Simulation summary

MS-B86bl run on ZrMoWO8 (P3m1) (remark: doubtful: it includes the strain energy of another functional's geometry) finished: enthalpy of mixing ΔH_mix from the P3̄m1 end members ZrMo₂O₈ and ZrW₂O₈ = -0.190 meV per atom